{"formula": "an O vacancy with added 2 H near the interface of Al2O3 on Ge(001)", "case": "0.4 Å into the amorphous Al2O3 from interface 1, the upper (001) face of Ge against Al2O3", "xc": "DFT-r2SCAN", "remark": "one site in one model; the passivant doesn't stay bonded at the defect; not checked against measurements", "binding energy (positive if bound) relative to 2 separate atoms of interstitial H 5.8 Å into the amorphous Al2O3 (Fermi level at the VBM of Ge) [eV]": -0.62, "binding energy (positive if bound) relative to 2 separate atoms of interstitial H 5.8 Å into the amorphous Al2O3 (Fermi level at mid-gap of Ge) [eV]": -0.35, "binding energy (positive if bound) relative to 2 separate atoms of interstitial H 5.8 Å into the amorphous Al2O3 (Fermi level at the CBM of Ge) [eV]": -0.09}